First-principles data

| Formula | Space group | Functional | Remark | CBM effective mass [m0] |
|---|---|---|---|---|
| scandium aluminum nitride Sc3AlN4 | R-3m | PBE | doubtful: the gap is so narrow that the bands may be inverted | 0.28 |
| ScAlO3 | R-3c | PBEsol | - | 2.08 |
| zinc mercury sulfide ZnHgS2 | R3m | PBE | - | 0.06 |
| BGaP2 | R3m | PBE | - | 0.38 |